{"formula": "AuAgTa3", "sg": "Cm, No. 8", "xc": "HSE06 hybrid DFT", "calculated band gap [eV]": 0.00}
{"formula": "NiLu2S4", "sg": "Fd-3m", "xc": "DFT (PBEsol)", "remark": "not the ground state", "calculated band gap [eV]": 0.00}